Simulation summary

- 3C-SiC, tantalum dopant on a silicon site, defect charge +1, concentration 1e20 cm⁻³, carrier-phonon scattering not included: HSE06 (partly with r²SCAN force constants) + T-matrix and Boltzmann transport (remark: the same calculation in r2SCAN missed its lab check on dopants that give free carriers; the defect's scattering is probably a little low; from a small supercell, whose images affect the defect strongly) relative decrease in lattice thermal conductivity κ_L at 300 K 69 %, additional thermal resistivity at 300 K 4.1 m K/kW